Crystal & Symmetry & Theory & Result \\
\hline
CdMgTe3Zn & #9 & DFT-r2SCAN & Zn–neighbour distance averaged over the 4 closest atoms 2.661 Å; Mg–neighbour distance averaged over the 4 closest atoms 2.792 Å \\
CdZn2Te3 & Cc & DFT-r2SCAN & Zn–neighbour distance averaged over the 4 closest atoms 2.656 Å \\
K2MgNa2P4Zn3 & #42 & DFT-r2SCAN & Zn–neighbour distance averaged over the 4 closest atoms 2.513 Å \\